Simulation summary

## Ag₉Mg₃La₂ in C222
r2SCAN results
mean Bader atomic volume of lanthanum: 22.7 Å³
mean Bader atomic volume of magnesium: 6.9 Å³
mean Bader atomic volume of silver: 24.7 Å³

## C₄H₈N₂O₅ in Pnma
r2SCAN+rVV10 results
mean Bader atomic volume of carbon: 5.7 Å³
mean Bader atomic volume of hydrogen: 2.7 Å³
mean Bader atomic volume of oxygen: 17.6 Å³
mean Bader atomic volume of nitrogen: 13.2 Å³